Task: estimate the DFT (PBEsol) result for gamma′-Ni3Ti.
Answer: calculated band gap 0.00 eV

Task: estimate the optB88-vdW result for ordered Mg0.5Zn0.5O in Imma (remark: doubtful: it includes the strain energy of another functional's geometry).
Answer: ΔE relative to the R-3m configuration -1.643 meV per atom